{"compound": "tetragonal HfO2 in P42/nmc with La at 12.5% and Ge at 6.25% of the cation sites and O vacancies at 3.12% of the O sites for charge neutrality", "system": "zero external stress, random alloy modelled by one Hf26La4Ge2O62 SQS", "method": "r²SCAN", "remark": "the same calculation in r2SCAN+rVV10 missed its lab check; the tetragonal cell is distorted, and is tetragonal only on average", "one third of the trace of the static dielectric tensor at fixed strain": 32.5, "lowest principal low-frequency permittivity at constant strain, electronic plus ionic": 23.5, "middle eigenvalue of the static dielectric tensor at fixed strain": 25.6, "ε_max^S (static, largest principal value)": 48.4}
{"compound": "monoclinic (P21/c) HfO2 with Y on 6.25% of the cation sites and compensating vacancies on 1.56% of the O sites", "system": "clamped to the polar phase's (001) plane at -1% biaxial strain, in its own lowest orientation, one quasi-random Hf30Y2O63 cell", "method": "GGA-PBEsol", "remark": "not checked against measurements", "one third of the trace of the static dielectric tensor at fixed strain": 17.6, "ε⊥ at constant strain (long axis ∥ film normal, twofold axis in the film plane)": 15.1, "average ion-clamped dielectric constant ε∞": 4.92, "lowest principal low-frequency permittivity at constant strain, electronic plus ionic": 14.8, "middle eigenvalue of the static dielectric tensor at fixed strain": 18.6, "ε_max^S (static, largest principal value)": 19.3}
{"compound": "polar orthorhombic (Pca21) HfO2 with Ni on 6.25% of the cation sites and compensating vacancies on 3.12% of the O sites", "system": "stress-free, one quasi-random Hf30Ni2O62 cell", "method": "GGA-PBEsol", "one third of the trace of the static dielectric tensor at fixed strain": 21.8, "κ along the long axis a (static, fixed strain)": 19.6, "static relative permittivity εr along the b axis at constant strain": 23.0, "static dielectric constant along the polar c axis at fixed strain": 22.9}
{"compound": "polar orthorhombic (Pca21) HfO2 with uncompensated vacancies on 1.56% of the O sites", "system": "(001) film at +2% biaxial strain, Hf32O63 cell", "method": "LDA", "remark": "not checked against measurements", "one third of the trace of the static dielectric tensor at fixed strain": 23.2, "static dielectric constant perpendicular to the film plane at constant strain": 22.4, "average ion-clamped dielectric constant ε∞": 5.37, "κ along the long axis a (static, fixed strain)": 20.7, "static relative permittivity εr along the b axis at constant strain": 26.4, "static dielectric constant along the polar c axis at fixed strain": 22.4}
{"compound": "rutile TiO2 with 1 Al for Ti and 1 Ta for Ti in 8 formula units", "system": "lowest arrangement found, (110) film clamped to the lattice of RuO2, space group Cm, the ideal rutile cell's axes a ≤ b, single domain at 0 K and fixed strain", "method": "GGA-PBEsol", "remark": "the same calculation in r2SCAN+rVV10 missed its lab check; for one orientation of the dopants; the cell is polar, so this may be a frozen ferroelectric's response; undoped rutile TiO2 comes out much too soft", "orientationally averaged static dielectric constant": 115, "static relative permittivity along the film normal": 87.5, "zero-frequency relative permittivity along a": 91.1, "static dielectric tensor component εbb": 91.1, "static εr along c": 162}
{"compound": "monoclinic P21/c ZrO2 co-doped with La (3.12%) and Nb (3.12%) on the cation sublattice", "system": "zero external stress, random alloy modelled by one Zr30LaNbO64 SQS", "method": "r²SCAN", "one third of the trace of the static dielectric tensor at fixed strain": 21.1, "lowest principal low-frequency permittivity at constant strain, electronic plus ionic": 17.1, "middle eigenvalue of the static dielectric tensor at fixed strain": 22.1, "ε_max^S (static, largest principal value)": 24.1}
{"compound": "Ge-substituted Hf0.5Zr0.5O2 (monoclinic, P21/c) with a Ge cation fraction of 6.25%", "system": "-1% biaxial strain relative to the polar phase's (111) plane, lowest-energy orientation for this phase, one Hf15Zr15Ge2O64 SQS cell", "method": "r²SCAN", "remark": "not checked against measurements; the monoclinic phase is strongly distorted", "one third of the trace of the static dielectric tensor at fixed strain": 23.2, "out-of-plane static dielectric constant at constant strain, long axis about 55° and twofold axis about 55° off the film normal, the normal lying in its acute angle": 21.1, "average ion-clamped dielectric constant ε∞": 4.67, "lowest principal low-frequency permittivity at constant strain, electronic plus ionic": 16.3, "middle eigenvalue of the static dielectric tensor at fixed strain": 23.0, "ε_max^S (static, largest principal value)": 30.4}
{"compound": "monoclinic (P21/c) ZrO2 with Nd on 6.25% of the cation sites and compensating vacancies on 1.56% of the O sites", "system": "clamped to the polar phase's (111) plane at 0% biaxial strain, in its own lowest orientation, one quasi-random Zr30Nd2O63 cell", "method": "LDA", "remark": "not checked against measurements", "one third of the trace of the static dielectric tensor at fixed strain": 21.5, "static permittivity normal to the film at fixed strain, with its long axis at about 55° to the film's normal, its twofold axis at about 55° to the film's normal and the normal within its obtuse angle": 22.8, "average ion-clamped dielectric constant ε∞": 5.48, "lowest principal low-frequency permittivity at constant strain, electronic plus ionic": 20.0, "middle eigenvalue of the static dielectric tensor at fixed strain": 21.0, "ε_max^S (static, largest principal value)": 23.5}
{"compound": "HfO2:(Al,Nb) in the polar Pca2₁ phase, on 6.25% and 6.25% of cation sites respectively", "system": "(001) film, -2% epitaxial strain, one Hf28Al2Nb2O64 SQS supercell", "method": "LDA", "remark": "not checked against measurements", "one third of the trace of the static dielectric tensor at fixed strain": 20.7, "static dielectric constant perpendicular to the film plane at constant strain": 21.3, "average ion-clamped dielectric constant ε∞": 5.23, "κ along the long axis a (static, fixed strain)": 18.5, "static relative permittivity εr along the b axis at constant strain": 22.3, "static dielectric constant along the polar c axis at fixed strain": 21.3}
{"compound": "polar orthorhombic (Pca21) HfO2 with Ce on 12.5% of the cation sites", "system": "zero external stress, random alloy modelled by one Hf28Ce4O64 SQS", "method": "r²SCAN", "one third of the trace of the static dielectric tensor at fixed strain": 24.3, "κ along the long axis a (static, fixed strain)": 21.3, "static relative permittivity εr along the b axis at constant strain": 25.9, "static dielectric constant along the polar c axis at fixed strain": 25.6}
{"compound": "(001)-oriented rock-salt MgO/BeO superlattice", "system": "2 and 1 cation planes in turn, stress-free, space group Cc, pseudocubic axes a ≤ b, single domain at 0 K and fixed strain", "method": "GGA-PBEsol", "remark": "not checked against measurements; the rock-salt cell is probably only metastable; functionals give different forms of the rock-salt cell; functionals disagree over twofold along one direction; functionals give different space groups; r2SCAN+rVV10 misses the rise in permittivity seen in real (Be,Mg)O films", "orientationally averaged static dielectric constant": 9.57, "total (electronic + ionic) out-of-plane dielectric constant": 10.1, "zero-frequency relative permittivity along a": 8.86, "static dielectric tensor component εbb": 9.72, "static εr along c": 10.1}
{"compound": "polar orthorhombic (Pca21) Hf0.5Zr0.5O2 with C on 12.5% of the cation sites", "system": "zero external stress, random alloy modelled by one Hf14Zr14C4O64 SQS", "method": "HSE06", "remark": "linear only in small fields", "one third of the trace of the static dielectric tensor at fixed strain": 22.5, "κ along the long axis a (static, fixed strain)": 18.1, "static relative permittivity εr along the b axis at constant strain": 21.1, "static dielectric constant along the polar c axis at fixed strain": 28.3}
{"compound": "Hf0.5Zr0.5O2:(Lu,Ta) in the polar Pca2₁ phase, on 3.12% and 3.12% of cation sites respectively", "system": "zero external stress, random alloy modelled by one Hf15Zr15LuTaO64 SQS", "method": "GGA-PBEsol", "one third of the trace of the static dielectric tensor at fixed strain": 24.4, "κ along the long axis a (static, fixed strain)": 21.5, "static relative permittivity εr along the b axis at constant strain": 26.9, "static dielectric constant along the polar c axis at fixed strain": 24.7}
{"compound": "polar orthorhombic (Pca21) Hf0.5Zr0.5O2 with La on 6.25% of the cation sites, Ce on 3.12% of the cation sites and compensating vacancies on 1.56% of the O sites", "system": "stress-free, one quasi-random Zr15Hf14La2CeO63 cell", "method": "GGA-PBEsol", "one third of the trace of the static dielectric tensor at fixed strain": 26.3, "κ along the long axis a (static, fixed strain)": 22.8, "static relative permittivity εr along the b axis at constant strain": 28.0, "static dielectric constant along the polar c axis at fixed strain": 28.1}
{"compound": "polar orthorhombic (Pca21) Hf0.5Zr0.5O2 with Yb on 18.8% of the cation sites and compensating vacancies on 4.69% of the O sites", "system": "stress-free, one quasi-random Hf13Zr13Yb6O61 cell", "method": "r²SCAN+rVV10", "remark": "the polar phase is strongly distorted", "one third of the trace of the static dielectric tensor at fixed strain": 24.1, "κ along the long axis a (static, fixed strain)": 20.8, "static relative permittivity εr along the b axis at constant strain": 23.9, "static dielectric constant along the polar c axis at fixed strain": 27.5}
{"compound": "rutile TiO2 codoped with 2 Sc_Ti and 1 Mo_Ti per 8 f.u.", "system": "most stable configuration found, fully relaxed cell, orthorhombic Imm2, parent rutile axes with a ≤ b, monodomain, constant strain, T = 0 K", "method": "r²SCAN+rVV10 with PBEsol's Born charges and ε∞", "remark": "this method missed its lab check; the cell is polar, so this may be a frozen ferroelectric's response; undoped rutile TiO2 comes out much too soft", "orientationally averaged static dielectric constant": 52.2, "zero-frequency relative permittivity along a": 53.6, "static dielectric tensor component εbb": 53.6, "static εr along c": 49.3}
{"compound": "8-formula-unit SrTiO3 perovskite supercell with 2 Hf substituted for Ti", "system": "one quasi-random cell, stress-free, space group Cmc21, pseudocubic axes a ≤ b ≤ c, single domain at 0 K and fixed strain", "method": "LDA", "remark": "the same calculation in r2SCAN+rVV10 missed its lab check; a very soft mode makes the permittivity uncertain along one axis; functionals give different space groups; the cell is polar, so this may be a frozen ferroelectric's response; omits the quantum motion that keeps real SrTiO3 non-polar", "orientationally averaged static dielectric constant": 293, "zero-frequency relative permittivity along a": 408, "static dielectric tensor component εbb": 408, "static εr along c": 61.7}
{"compound": "Ge-substituted ZrO2 (monoclinic, P21/c) with a Ge cation fraction of 6.25%", "system": "+3% biaxial strain relative to the polar phase's (001) plane, lowest-energy orientation for this phase, one Zr30Ge2O64 SQS cell", "method": "LDA", "remark": "not checked against measurements", "one third of the trace of the static dielectric tensor at fixed strain": 20.0, "static out-of-plane κ at fixed strain, long and twofold axes in the film plane": 21.8, "average ion-clamped dielectric constant ε∞": 5.24, "lowest principal low-frequency permittivity at constant strain, electronic plus ionic": 17.4, "middle eigenvalue of the static dielectric tensor at fixed strain": 20.7, "ε_max^S (static, largest principal value)": 21.8}
{"compound": "tetragonal (P42/nmc) ZrO2 with Al on 6.25% of the cation sites, Ge on 3.12% of the cation sites and compensating vacancies on 1.56% of the O sites", "system": "stress-free, one quasi-random Zr29Al2GeO63 cell", "method": "GGA-PBEsol", "remark": "the same calculation in r2SCAN+rVV10 missed its lab check; the tetragonal cell is distorted, and is tetragonal only on average", "one third of the trace of the static dielectric tensor at fixed strain": 40.1, "lowest principal low-frequency permittivity at constant strain, electronic plus ionic": 22.3, "middle eigenvalue of the static dielectric tensor at fixed strain": 40.2, "ε_max^S (static, largest principal value)": 57.7}
{"compound": "polar orthorhombic (Pca21) HfO2 with Ta on 3.12% of the cation sites and N on 1.56% of the anion sites", "system": "zero external stress, random alloy modelled by one Hf31TaO63N SQS", "method": "LDA", "one third of the trace of the static dielectric tensor at fixed strain": 21.5, "κ along the long axis a (static, fixed strain)": 19.3, "static relative permittivity εr along the b axis at constant strain": 23.8, "static dielectric constant along the polar c axis at fixed strain": 21.4}
{"compound": "Pca2_1 HfO2:Zr (25% of cation sites) with the dopants placed in successive adjacent cation planes perpendicular to the polar phase's c axis", "system": "Hf24Zr8O64 periodic cell, no epitaxial constraint, relaxed lattice", "method": "LDA", "one third of the trace of the static dielectric tensor at fixed strain": 21.9, "κ along the long axis a (static, fixed strain)": 19.5, "static relative permittivity εr along the b axis at constant strain": 24.3, "static dielectric constant along the polar c axis at fixed strain": 21.9}
{"compound": "charge-compensated Mg-doped tetragonal Hf0.5Zr0.5O2 (P42/nmc) with Mg on 3.12% of cation sites and vacancies on 1.56% of O sites", "system": "+2% biaxial strain relative to the polar phase's (111) plane, lowest-energy orientation for this phase, one Zr16Hf15MgO63 SQS cell", "method": "LDA", "remark": "the same calculation in r2SCAN+rVV10 missed its lab check; the tetragonal cell is distorted, and is tetragonal only on average", "one third of the trace of the static dielectric tensor at fixed strain": 28.1, "static εzz at fixed strain, z along the film normal and the fourfold axis at about 55° to z": 26.4, "lowest principal low-frequency permittivity at constant strain, electronic plus ionic": 20.8, "middle eigenvalue of the static dielectric tensor at fixed strain": 30.4, "ε_max^S (static, largest principal value)": 33.2}
{"compound": "charge-compensated Gd-doped tetragonal ZrO2 (P42/nmc) with Gd on 6.25% of cation sites and vacancies on 1.56% of O sites", "system": "-1% biaxial strain relative to the polar phase's (001) plane, lowest-energy orientation for this phase, one Zr30Gd2O63 SQS cell", "method": "GGA-PBEsol", "remark": "the same calculation in r2SCAN+rVV10 missed its lab check", "one third of the trace of the static dielectric tensor at fixed strain": 42.6, "static ε^S33 in the film frame, with the fourfold axis in the film plane": 54.3, "lowest principal low-frequency permittivity at constant strain, electronic plus ionic": 22.2, "middle eigenvalue of the static dielectric tensor at fixed strain": 48.8, "ε_max^S (static, largest principal value)": 56.7}
{"compound": "Ce-substituted Hf0.5Zr0.5O2 (monoclinic, P21/c) with a Ce cation fraction of 6.25%", "system": "zero external stress, random alloy modelled by one Hf15Zr15Ce2O64 SQS", "method": "GGA-PBEsol", "one third of the trace of the static dielectric tensor at fixed strain": 20.3, "lowest principal low-frequency permittivity at constant strain, electronic plus ionic": 16.9, "middle eigenvalue of the static dielectric tensor at fixed strain": 20.9, "ε_max^S (static, largest principal value)": 23.1}
{"compound": "tetragonal P42/nmc Hf0.5Zr0.5O2 co-doped with V on 12.5% of cation sites and N on 6.25% of anion sites", "system": "zero external stress, random alloy modelled by one Hf14Zr14V4O60N4 SQS", "method": "GGA-PBEsol", "remark": "the same calculation in r2SCAN+rVV10 missed its lab check; the tetragonal cell is distorted, and is tetragonal only on average", "one third of the trace of the static dielectric tensor at fixed strain": 38.8, "lowest principal low-frequency permittivity at constant strain, electronic plus ionic": 22.0, "middle eigenvalue of the static dielectric tensor at fixed strain": 43.1, "ε_max^S (static, largest principal value)": 51.2}
{"compound": "polar orthorhombic (space group No. 29) Hf0.5Zr0.5O2 co-substituted with La (6.25% of cation sites) and Ge (3.12% of cation sites) plus compensating O-site vacancies (1.56% of O sites)", "system": "zero external stress, random alloy modelled by one Zr15Hf14La2GeO63 SQS", "method": "r²SCAN", "one third of the trace of the static dielectric tensor at fixed strain": 24.9, "κ along the long axis a (static, fixed strain)": 20.8, "static relative permittivity εr along the b axis at constant strain": 27.1, "static dielectric constant along the polar c axis at fixed strain": 26.7}
{"compound": "polar orthorhombic (Pca21) ZrO2 with Sc on 3.12% of the cation sites and Ta on 3.12% of the cation sites", "system": "stress-free, one quasi-random Zr30ScTaO64 cell", "method": "r²SCAN", "one third of the trace of the static dielectric tensor at fixed strain": 26.0, "κ along the long axis a (static, fixed strain)": 22.0, "static relative permittivity εr along the b axis at constant strain": 28.2, "static dielectric constant along the polar c axis at fixed strain": 27.8}
{"compound": "Ce-substituted HfO2 (monoclinic, P21/c) with a Ce cation fraction of 6.25%", "system": "+3% biaxial strain relative to the polar phase's (001) plane, lowest-energy orientation for this phase, one Hf30Ce2O64 SQS cell", "method": "LDA", "remark": "not checked against measurements", "one third of the trace of the static dielectric tensor at fixed strain": 18.7, "static out-of-plane κ at fixed strain, long and twofold axes in the film plane": 20.8, "average ion-clamped dielectric constant ε∞": 5.11, "lowest principal low-frequency permittivity at constant strain, electronic plus ionic": 16.0, "middle eigenvalue of the static dielectric tensor at fixed strain": 19.2, "ε_max^S (static, largest principal value)": 20.8}
{"compound": "Tb-doped polar orthorhombic HfO2 (Pca2₁) with Tb on 12.5% of cation sites and charge-compensating vacancies on 3.12% of O sites", "system": "zero external stress, random alloy modelled by one Hf28Tb4O62 SQS", "method": "GGA-PBEsol", "one third of the trace of the static dielectric tensor at fixed strain": 23.6, "κ along the long axis a (static, fixed strain)": 20.5, "static relative permittivity εr along the b axis at constant strain": 24.0, "static dielectric constant along the polar c axis at fixed strain": 26.3}
{"compound": "perovskite-type SrHfO3 co-doped on the Hf sublattice with 1 Y and 1 Ta per 8 formula units", "system": "lowest arrangement found, stress-free, space group P-1, pseudocubic axes a ≤ b ≤ c, single domain at 0 K and fixed strain", "method": "GGA-PBEsol", "remark": "the same calculation in r2SCAN+rVV10 missed its lab check", "orientationally averaged static dielectric constant": 36.4, "zero-frequency relative permittivity along a": 41.5, "static dielectric tensor component εbb": 38.0, "static εr along c": 29.6}
{"compound": "rutile-type TiO2 with 2 substitutional La on the Ti sublattice and 2 interstitial Li per 8-formula-unit cell", "system": "lowest arrangement found, stress-free, space group Ima2, the ideal rutile cell's axes a ≤ b, single domain at 0 K and fixed strain", "method": "LDA", "remark": "the same calculation in r2SCAN+rVV10 missed its lab check; the cell is polar, so this may be a frozen ferroelectric's response; undoped rutile TiO2 comes out much too soft", "orientationally averaged static dielectric constant": 32.1, "zero-frequency relative permittivity along a": 37.7, "static dielectric tensor component εbb": 37.7, "static εr along c": 20.8}
{"compound": "tetragonal Hf0.5Zr0.5O2 in P42/nmc with Y at 12.5% and Ce at 6.25% of the cation sites and O vacancies at 3.12% of the O sites for charge neutrality", "system": "zero external stress, random alloy modelled by one Hf13Zr13Y4Ce2O62 SQS", "method": "LDA", "remark": "the same calculation in r2SCAN+rVV10 missed its lab check; the tetragonal cell is distorted, and is tetragonal only on average; nearer to cubic than to tetragonal", "one third of the trace of the static dielectric tensor at fixed strain": 27.4, "lowest principal low-frequency permittivity at constant strain, electronic plus ionic": 25.2, "middle eigenvalue of the static dielectric tensor at fixed strain": 28.3, "ε_max^S (static, largest principal value)": 28.8}